r2SCAN+rVV10 run on B3 Co1 Ti1 (No. 63) finished: near-Fermi-level density of states (DOS, window half-width ≈ 0.4 eV) = 0.244 states/eV per atom
MS-PBEl run on Fe1 Mg1 Pd1 Pt1 (No. 47), periodic 1/1 multilayer finished: near-Fermi-level density of states (DOS, window half-width ≈ 0.4 eV) = 0.509 states/eV per atom, spin polarisation near the Fermi level = -54.59 %, largest atomic spin magnetic moment = 3.235 μB
rev-vdW-DF2 run on As4 Mo1 Nb1 (No. 10), periodic 1/1 multilayer (remark: doubtful: it includes the strain energy of another functional's geometry) finished: heat of formation = -0.35 eV per atom
GGA-PBEsol run on Fe2CuCo2NiGa2 (P-4m2) finished: cell volume per atom = 11.4 Å3/atom